| formula | symmetry | method | remark | result |
|---|---|---|---|---|
| Pt2LaSrP2 | P-3m1, no. 164 | PBEsol+SOC | - | density of states within about 0.2 eV of the Fermi level 0.245 states/eV per atom |
| GaInBP3 | P3m1, no. 156 | DFT-LDA | doubtful: the gap is so narrow that the bands may be inverted | hole mass (harmonic mean over directions) 0.196 m_e |
| Ba3SSe2 | Immm | DFT (PBEsol) | doubtful | electron effective mass 0.41 m_e |
| Pd2AuMg | P4/mmm, no. 123 | MS1 | - | formation energy -0.58 eV/atom |